DFT results

tetragonal Ca6CTeCl6 (P4/mmm) by r2SCAN -> spectral reflectance at 589 nm 13.42 %, refractive index n (λ = 589 nm) 2.080, imaginary part of the refractive index at 589 nm 0.351, refractive index n (λ = 193 nm) 1.956, imaginary part of the refractive index at 193 nm 0.756
BaHfAsPO8 (Cm), +0.8% biaxial strain in the (100) plane by HSE06 -> theoretical band gap E_g 6.4 eV